Calculated properties

r²SCAN+rVV10 shifted to the HSE06 gap run on BaZnGeSe4 (Ama2) finished: refractive index at 589 nm (along a) = 2.48, refractive index at 589 nm (along b) = 2.48, refractive index at 589 nm (along c) = 2.69
r²SCAN+U shifted to the HSE06 gap run on BaCo2(AsO4)2 (R-3) finished: refractive index at 589 nm (across c) = 1.89, refractive index at 589 nm (along c) = 1.86
r²SCAN shifted to the HSE06 gap run on titanium ruthenium arsenide (Ti2Ru3As2) (R3m) finished: refractive index at 589 nm (across c) = 6.70, refractive index at 589 nm (along c) = 6.26
r²SCAN shifted to the HSE06 gap+SOC run on zinc telluride (ZnTe) (P-3m1) finished: refractive index at 589 nm (across c) = 3.11, refractive index at 589 nm (along c) = 2.90; vs observed: ZnTe (cubic (-43m), F-43m): refractive index 2.91 (at 700 nm); ZnTe (zincblende, F-43m): refractive index 2.8 (at 1030 nm)
r²SCAN shifted to the HSE06 gap run on potassium barium gold hydride (KBaAu3H6) (R3) finished: refractive index at 589 nm (across c) = 2.17, refractive index at 589 nm (along c) = 2.00
r²SCAN+U shifted to the HSE06 gap run on lithium cobalt fluoride (Li4CoF6) (Cmcm) finished: refractive index at 589 nm (along a) = 1.48, refractive index at 589 nm (along b) = 1.46, refractive index at 589 nm (along c) = 1.46
r²SCAN+U shifted to the HSE06 gap run on barium cobalt fluoride (BaCoF5) (P2_12_12_1) finished: refractive index at 589 nm (along a) = 1.60, refractive index at 589 nm (along b) = 1.64, refractive index at 589 nm (along c) = 1.63
r²SCAN shifted to the HSE06 gap+SOC run on YbHAt (P4/nmm) finished: refractive index at 589 nm (across c) = 3.11, refractive index at 589 nm (along c) = 2.90
r²SCAN shifted to the HSE06 gap+SOC run on La4O4ICl3 (P4mm) finished: refractive index at 589 nm (across c) = 2.08, refractive index at 589 nm (along c) = 2.04
r²SCAN+rVV10 shifted to the HSE06 gap run on C9H21AuBr5P (Cc) finished: refractive index at 589 nm (at 33° from c) = 1.96, refractive index at 589 nm (along b) = 1.97, refractive index at 589 nm (at 38° from a) = 2.28
r²SCAN+rVV10 shifted to the HSE06 gap run on C10H14N3NaO5S (P-1) finished: refractive index at 589 nm (at 49° from b) = 1.55, refractive index at 589 nm (at 41° from b) = 1.84, refractive index at 589 nm (at 34° from c) = 2.34
r²SCAN+rVV10 shifted to the HSE06 gap run on thallium terbium scandium telluride (Tl2TbScTe4) (P2/m) finished: refractive index at 589 nm (along b) = 3.81, refractive index at 589 nm (nearly perpendicular to the bc plane) = 3.83, refractive index at 589 nm (at 7° from c) = 3.91